crystal; space group; case; theory; surface energy [J/m²]
Mg2PtSi; P63/mmc; (0001) surface; r²SCAN+rVV10; 1.1
Pt3Sr2Ba; P-62m, No. 189; (11-20) surface plane; r²SCAN+rVV10; 0.8
PtNiGe; Pnma, No. 62; (210) surface plane, spin polarisation off; r2SCAN; 1.2
TaLiN2; I41/amd, No. 141; (101) surface plane; r2SCAN; 0.9
TcReZr2; Fm-3m, No. 225; (311) surface plane; r²SCAN+rVV10; 2.6
IrNiLa2; Fm-3m, No. 225; (110) surface plane, spin polarisation off; r2SCAN; 0.8
AlSbO4; I41md, No. 109; (100) surface plane; r2SCAN; 1.4
BeAu; Pm-3m, No. 221; (211) surface plane; r2SCAN; 1.1